Calculated properties

Within r²SCAN+rVV10, ZnSc2Se4 (Fd-3m) is found to have a net magnetic moment of 0.00 μB/atom.